Calculated properties

PdPt2CoSi4 (Pm) was studied in PET-OMat-S (machine-learned potential), where its lowest ω_opt(Γ) (< 0 if imaginary) equals 71.31 cm⁻¹.
α-Zr (sheared by +2.25% between the [0001] and [1-100] axes) was studied in PBE, where its lowest ω_opt(Γ) (< 0 if imaginary) equals 76.36 cm⁻¹.
Cd3Zn3STe5 (Pmmm) was studied in MACE-MPA-0 (machine-learned potential), where its lowest ω_opt(Γ) (< 0 if imaginary) equals -137.5 cm⁻¹.
Mg2Hg3Pt3 (Pm) was studied in PET-OMat-S (machine-learned potential), where its lowest ω_opt(Γ) (< 0 if imaginary) equals 31.15 cm⁻¹.
Within PET-OMat-S (machine-learned potential), VZnLi2O4 (P-6m2) is found to have a lowest ω_opt(Γ) (< 0 if imaginary) of 61.94 cm⁻¹.
ScGa2AlN4 (P-42m) was studied in PET-OMat-S (machine-learned potential), where its lowest ω_opt(Γ) (< 0 if imaginary) equals 180.4 cm⁻¹.
Within RPBE+D3, antiperovskite Ca3SnO (Pm-3m) (+2.25% uniaxial strain along [001]) is found to have a lowest ω_opt(Γ) (< 0 if imaginary) of 92.75 cm⁻¹.
Within PBE, Al2AsSb (P-4m2) (-1% (001) biaxial strain) is found to have a lowest ω_opt(Γ) (< 0 if imaginary) of 77.05 cm⁻¹.
AlY4N5 (R-3m) was studied in PET-MAD-S 1.6 (machine-learned potential), where its lowest ω_opt(Γ) (< 0 if imaginary) equals 79.93 cm⁻¹.
Within SevenNet-0+D3(BJ) (machine-learned potential), In2Sb2SeTe5 (R3m) is found to have a lowest ω_opt(Γ) (< 0 if imaginary) of 11.90 cm⁻¹.
Al2InP3 (I-4m2) was studied in PBEsol, where its lowest ω_opt(Γ) (< 0 if imaginary) equals 83.97 cm⁻¹.
La2PtZn (P4/mmm) was studied in PET-OMat-S (machine-learned potential), where its lowest ω_opt(Γ) (< 0 if imaginary) equals 52.73 cm⁻¹.
Within MACE-MPA-0 (machine-learned potential), Hf2LaKO6 (P4/mmm) is found to have a lowest ω_opt(Γ) (< 0 if imaginary) of -68.71 cm⁻¹.
Within SevenNet-l3i5 (machine-learned potential), ScAlP2 (P4/mmm) is found to have a lowest ω_opt(Γ) (< 0 if imaginary) of 76.74 cm⁻¹.
CdPbF4 (P4/mmm) was studied in LDA (remark: doubtful), where its lowest ω_opt(Γ) (< 0 if imaginary) equals 86.03 cm⁻¹.
Within PBEsol, Ge2SnSiO8 (Pmmm) is found to have a lowest ω_opt(Γ) (< 0 if imaginary) of 111.1 cm⁻¹, an average high-frequency dielectric constant of 4.266 and a zero-frequency electronic refractive index (directional average) of 2.065.
Within Stillinger-Weber (force field), Cd4SSeTe2 (R3m) is found to have a lowest ω_opt(Γ) (< 0 if imaginary) of 41.77 cm⁻¹.
Within PET-OMat-S (machine-learned potential), rock salt SiC (Fm-3m) (under uniaxial strain of +2.4% in the [111] direction) is found to have a lowest ω_opt(Γ) (< 0 if imaginary) of 347.2 cm⁻¹.
Hf3SiO8 (C2/m) was studied in PBE, where its lowest ω_opt(Γ) (< 0 if imaginary) equals 59.52 cm⁻¹, its average high-frequency dielectric constant equals 4.546 and its zero-frequency electronic refractive index (directional average) equals 2.132.
CdGa2O4 (I-4) was studied in AM05, where its lowest ω_opt(Γ) (< 0 if imaginary) equals 102.2 cm⁻¹.
Al2YLaO6 (R32) was studied in MACE-MPA-0+D3(BJ) (machine-learned potential), where its lowest ω_opt(Γ) (< 0 if imaginary) equals -69.09 cm⁻¹.
Within PET-OMat-S (machine-learned potential), Ni4Co2RuMn (Pmm2) is found to have a lowest ω_opt(Γ) (< 0 if imaginary) of 133.0 cm⁻¹.
Within PBE, SiAl2 (P-3m1) is found to have a lowest ω_opt(Γ) (< 0 if imaginary) of 112.1 cm⁻¹.
Al2PAs (R3m) was studied in MACE-MPA-0+D3(BJ) (machine-learned potential), where its lowest ω_opt(Γ) (< 0 if imaginary) equals 91.25 cm⁻¹.